According to DFT-r2SCAN, Sc4NiRh2Ag (R-3m) has a n(Ag 4d) per atom summed over filled states of 9.7 and a centroid of the occupied Ag 4d PDOS (E_F = 0) of -5.75 eV.

According to DFT-r2SCAN, Y2CoGa8 (P4/mmm) has a plasma frequency ω_p of 5.04 eV, a v_F,rms of 7.16 ×10⁵ m/s, a ρ_0 × λ of 14.8 ×10⁻¹⁶ Ω m², a lowest plasma frequency ω_p of 3.30 eV, a largest intraband plasma frequency of 5.72 eV and a resistivity–mean free path product along the best axis of 11.8 ×10⁻¹⁶ Ω m².